Simulation summary

According to ωB97X-D3(BJ), gaseous BHCl2 (name: dichloroborane) has a B partial atomic charge (Hirshfeld) of 0.16 e, a H partial atomic charge (Hirshfeld) of -0.04 e and a Hirshfeld atomic charge of each Cl of -0.06 e.
According to ωB97X-D3(BJ), gaseous BMe(NH2)⁻ (singlet, anion of: amido(methyl)boron) (remark: more diffuse functions might bind the anion more) has a B partial atomic charge (Hirshfeld) of -0.47 e, a Hirshfeld charge of the methyl ligand of -0.32 e and a Hirshfeld fragment charge of the amide (NH2) ligand of -0.22 e.
At the ωB97X-D3(BJ) level, gaseous B(OMe)2 (name: dimethoxoboron) shows a B partial atomic charge (Hirshfeld) of 0.17 e, a Hirshfeld charge per OMe ligand of -0.09 e, a Hirshfeld spin population on the B atom of 0.73 and a Hirshfeld spin population per methoxide ligand of 0.14.
According to ωB97X-D3(BJ), gaseous BCl3(py)⁻ (doublet, anion of: trichloro(pyridine)boron) has a B partial atomic charge (Hirshfeld) of 0.10 e, a minimum Hirshfeld charge on a single Cl atom of -0.24 e, a most positive Cl net atomic charge by Hirshfeld partitioning of -0.21 e, a Hirshfeld charge on the pyridine ligand of -0.40 e, a Hirshfeld spin population on the B atom of 0.02 and a lowest Hirshfeld spin population on a single Cl atom of 0.00.
At the ωB97X-D3(BJ) level, gaseous BI⁻ (doublet, anion of: boron monoiodide) shows a B partial atomic charge (Hirshfeld) of -0.53 e, an I partial atomic charge (Hirshfeld) of -0.47 e, a Hirshfeld spin population on the B atom of 0.87 and a Hirshfeld spin population on the I atom of 0.13.
According to ωB97X-D3(BJ), gaseous B(SiH3)2⁻ (triplet, anion of: bis(silyl)boron) has a B partial atomic charge (Hirshfeld) of -0.35 e, a Hirshfeld charge on each silyl ligand of -0.33 e, a Hirshfeld spin population on the B atom of 1.19 and a Hirshfeld spin population on each silyl ligand of 0.40.
At the ωB97X-D3(BJ) level, gaseous BMeI2⁺ (doublet, rearranged, cation of: diiodo(methyl)borane) shows a B partial atomic charge (Hirshfeld) of 0.16 e, a Hirshfeld atomic charge of each I of 0.37 e, a Hirshfeld spin population on the B atom of 0.02 and a Hirshfeld spin population on each I atom of 0.49.
According to ωB97X-D3(BJ), gaseous BI2 (name: boron diiodide) has a B partial atomic charge (Hirshfeld) of -0.02 e, a Hirshfeld atomic charge of each I of 0.01 e, a Hirshfeld spin population on the B atom of 0.69 and a Hirshfeld spin population on each I atom of 0.16.